First-principles data

Calculations on trigonal GaAl₅N₅P (P3m1, No. 156) with PBE yield a near-Fermi-level density of states (DOS, window half-width ≈ 0.4 eV) of 0.082 states/eV per atom.
Calculations on tetragonal Si₂CGe (P-4m2, No. 115) with GFN1-xTB (tight binding) yield a near-Fermi-level density of states (DOS, window half-width ≈ 0.4 eV) of 0.040 states/eV per atom.
With rev-vdW-DF2, we obtain for monoclinic NbS₂ (Cm, No. 8) (remark: doubtful) a near-Fermi-level density of states (DOS, window half-width ≈ 0.4 eV) of 0.699 states/eV per atom.
Calculations on Fe substituting for Ni in Ru3Ni (P-6m2) (under +1% of biaxial strain in the (0001) plane, 1 in 9) with AM05 yield a near-Fermi-level density of states (DOS, window half-width ≈ 0.4 eV) of 1.062 states/eV per atom, a spin polarisation in the vicinity of the Fermi level of -4.01 %, a total spin moment ms of the cell of 3.333 Bohr magnetons and a maximum site-projected spin moment of 2.574 Bohr magnetons.
With PBEsol, we obtain for trigonal Ga₃P₂Sb (P3m1, No. 156) a near-Fermi-level density of states (DOS, window half-width ≈ 0.4 eV) of 0.061 states/eV per atom.
Calculations on rhombohedral AgInTe₂ (R3m, No. 160) with PBEsol yield a near-Fermi-level density of states (DOS, window half-width ≈ 0.4 eV) of 0.225 states/eV per atom.
With LDA, we obtain for monoclinic Ni₃Al₅ (C2/m, No. 12) a near-Fermi-level density of states (DOS, window half-width ≈ 0.4 eV) of 0.404 states/eV per atom.
With PBE, we obtain for a neutral vacant Pb site (Va_Pb) in hexagonal TaPbS₂ (P6₃/mmc, No. 194) (supercell of 32 atoms) (remark: doubtful) a near-Fermi-level density of states (DOS, window half-width ≈ 0.4 eV) of 0.376 states/eV per atom.
Calculations on A15 Nb₃Ga (Pm-3n, No. 223) with PBE yield a near-Fermi-level density of states (DOS, window half-width ≈ 0.4 eV) of 1.246 states/eV per atom.
With PBEsol, we obtain for a neutral vacant Nb site (Va_Nb) (5-fold site) in tetragonal Nb₄CN₂ (I-4m2, No. 119) (supercell of 35 atoms) a near-Fermi-level density of states (DOS, window half-width ≈ 0.4 eV) of 0.447 states/eV per atom.
With TPSS, we obtain for BaSr2Hg3 (P-3m1) a near-Fermi-level density of states (DOS, window half-width ≈ 0.4 eV) of 0.674 states/eV per atom.
Calculations on a neutral vacant Zr site (Va_Zr) in tetragonal Zr₂CuSe₄ (I4₁/amd, No. 141) (supercell of 28 atoms) with PBEsol yield a near-Fermi-level density of states (DOS, window half-width ≈ 0.4 eV) of 0.212 states/eV per atom.
Calculations on a neutral Th interstitial (Thᵢ) in tetragonal ThRhSi₃ (I4mm, No. 107) (supercell of 25 atoms) with PBEsol yield a near-Fermi-level density of states (DOS, window half-width ≈ 0.4 eV) of 0.419 states/eV per atom.
With r²SCAN, we obtain for a neutral N vacancy (next to 2 Hf, 2 Ti and 2 Zr) in Hf2ZrTi2N5 (C2/m) (30-atom cell) a near-Fermi-level density of states (DOS, window half-width ≈ 0.4 eV) of 0.400 states/eV per atom.
Calculations on orthorhombic TiNbB₂ (Amm2, No. 38) with PBEsol (remark: doubtful: the average over energy may be far from the value at the Fermi level itself, and can even change the other way) yield a near-Fermi-level density of states (DOS, window half-width ≈ 0.4 eV) of 0.418 states/eV per atom.
With PBE, we obtain for a neutral Hf vacancy in FeB-type HfSi (Pnma) (32-atom cell) a near-Fermi-level density of states (DOS, window half-width ≈ 0.4 eV) of 0.366 states/eV per atom.
Calculations on an As atom occupying a Sn lattice site (As_Sn) (next to 1 Si and 3 Sn) in monoclinic SnSi₂ (C2/m, No. 12) (8.33% As substitution) with r²SCAN yield a near-Fermi-level density of states (DOS, window half-width ≈ 0.4 eV) of 0.141 states/eV per atom.
With GFN1-xTB (tight binding), we obtain for In substituting for Ge (next to 4 Ge) in Ge3C (P3m1) (1 in 27) a near-Fermi-level density of states (DOS, window half-width ≈ 0.4 eV) of 0.125 states/eV per atom.
With PBEsol, we obtain for a Zn atom occupying a Cu lattice site (Zn_Cu) in rhombohedral CuAlTe₂ (R-3m, No. 166) (1-in-7 replacement) a near-Fermi-level density of states (DOS, window half-width ≈ 0.4 eV) of 0.353 states/eV per atom.
Calculations on a neutral Si-on-Ge antisite (next to 3 Si and 1 Sn) in SnSi2Ge3 (P3m1) (24-atom cell) with LDA+SOC yield a near-Fermi-level density of states (DOS, window half-width ≈ 0.4 eV) of 0.103 states/eV per atom.
Calculations on a Zn atom occupying an Al lattice site (Zn_Al) in Cr3Si-type Nb₃Al (1-in-8 replacement) with r²SCAN yield a near-Fermi-level density of states (DOS, window half-width ≈ 0.4 eV) of 1.167 states/eV per atom.
Calculations on a neutral vacant Al site (Va_Al) (site 5 of 5) in trigonal NbMoAl₁₀ (P312, No. 149) (supercell of 36 atoms) with rSCAN yield a near-Fermi-level density of states (DOS, window half-width ≈ 0.4 eV) of 0.468 states/eV per atom.
With r²SCAN, we obtain for rhombohedral Hg₂AsI (R3m, No. 160) a near-Fermi-level density of states (DOS, window half-width ≈ 0.4 eV) of 0.081 states/eV per atom.
With AM05, we obtain for a neutral vacant Al site (Va_Al) (site 4 of 7) in triclinic Al₁₃Os₄ (P-1, No. 2) (supercell of 34 atoms) a near-Fermi-level density of states (DOS, window half-width ≈ 0.4 eV) of 0.325 states/eV per atom.
Calculations on a Nb atom occupying a Zr lattice site (Nb_Zr) in a sheet of ordered Zr₀.₅Ti₀.₅Te₂ (16.7% Nb substitution) with PBEsol yield a near-Fermi-level density of states (DOS, window half-width ≈ 0.4 eV) of 0.487 states/eV per atom.
Calculations on Nb substituting for W in delta-WN (P-6m2) (1 in 18) with r²SCAN yield a near-Fermi-level density of states (DOS, window half-width ≈ 0.4 eV) of 0.491 states/eV per atom.
Calculations on NbMoS4 (R3m) with PBE+D3(BJ) yield a near-Fermi-level density of states (DOS, window half-width ≈ 0.4 eV) of 0.358 states/eV per atom.
Calculations on rhombohedral Pt₃Te₄S₂ (R3, No. 146) with PBEsol yield a near-Fermi-level density of states (DOS, window half-width ≈ 0.4 eV) of 0.310 states/eV per atom.
With PBE, we obtain for a neutral vacant C site (Va_C) in trigonal Nb₆CN₂ (P-3m1, No. 164) (supercell of 36 atoms) a near-Fermi-level density of states (DOS, window half-width ≈ 0.4 eV) of 0.523 states/eV per atom.
Calculations on V substituting for Re in ReO3 (P6322) (under +1.5% of biaxial strain in the (0001) plane, 1 in 6) with r²SCAN yield a near-Fermi-level density of states (DOS, window half-width ≈ 0.4 eV) of 0.263 states/eV per atom.
With revPBE, we obtain for a Zn atom occupying a Ga lattice site (Zn_Ga) (site 1 of 3) in monoclinic Ga₃Sn (Cm, No. 8) (1-in-24 replacement) a near-Fermi-level density of states (DOS, window half-width ≈ 0.4 eV) of 0.276 states/eV per atom.
With PBE, we obtain for an Au atom occupying a Ru lattice site (Au_Ru) in cubic Ru₂FeSi (Fm-3m, No. 225) (1-in-16 replacement) a near-Fermi-level density of states (DOS, window half-width ≈ 0.4 eV) of 0.663 states/eV per atom, a spin polarisation in the vicinity of the Fermi level of 11.22 % and a maximum site-projected spin moment of 3.083 Bohr magnetons.